Computed values

crystal & system & method & spin population summed over all B atoms [electrons] & spin population summed over all C atoms [electrons] & spin population summed over all N atoms [electrons] \\
\hline
c-BN & substitutional carbon impurity at the nitrogen site next to a vacant boron site, spin-1/2 center with charge -1, near-Cs symmetry & r²SCAN on HSE06 geometries & -0.02 & 0.00 & 1.02 \\